Computed values

Mn4Co5Ni in P4/mmm | r2SCAN | magnetization M: 2.01 Bohr magnetons per atom
GaInScN3 in C2, No. 5, neutral gallium on the indium site (Ga_In) (site 1 of 2), 48 atoms per supercell | HSE06 | calculated largest spacing between adjacent energy levels near the Fermi level: 3.095 eV | calculated energy separation between the highest filled and lowest empty states: 3.095 eV
TiHf2Te6, neutral titanium on the tellurium site (Ti_Te) (next to 3 Hf) in a sheet, 27 atoms per supercell | HSEsol | N(E) within ~0.4 eV of E_F: 0.410 states/eV per atom
SnPtCa in P31m, No. 157 | HSE06 | N(E) within ~0.4 eV of E_F: 0.360 states/eV per atom
CuPt2 in Cmcm, No. 63, (001)-oriented surface, 7.7 Å thick film | r2SCAN | work function φ: 5.32 eV
V8Co in I4/mmm, (110) surface, 6.2 Å film | r2SCAN | surface energy σ: 3.02 J/m2
CaLa2Zn in Immm, (010) surface, 10.8 Å film | mBEEF | calculated band gap E_g: 0.00 eV
TiMg7H16 in Fm-3m, No. 225, neutral native titanium interstitial (Ti_i), vs. pure elements, 24 atoms/cell | LAK (remark: doubtful: it includes the strain energy of another functional's geometry) | E_f: 1.84 eV